Simulation summary

We ran MS-B86bl on Ba2CdAsP [Ima2] (remark: doubtful: it includes the strain energy of another functional's geometry) and found that its enthalpy of mixing ΔH_mix from the Ibam end members Ba₂CdAs₂ and Ba₂CdP₂ is 2.261 meV atom⁻¹.

When monoclinic AsBa₄Cd₂P₃ [Cm] is calculated with r2SCAN, the enthalpy of mixing ΔH_mix from the Ibam end members Ba₂CdAs₂ and Ba₂CdP₂ is 1.328 meV atom⁻¹.